When BaBr2·2H2O (C2/c) is calculated with DFT (r2SCAN), the Ba a-axis RMS displacement at 298 K is 0.140 Å, the √⟨u_b²⟩ of Ba at 298 K is 0.126 Å, the Ba c-axis RMS displacement at 298 K is 0.116 Å, the O a-axis RMS displacement at 298 K is 0.143 Å, the √⟨u_b²⟩ of O at 298 K is 0.145 Å and the O c-axis RMS displacement at 298 K is 0.143 Å.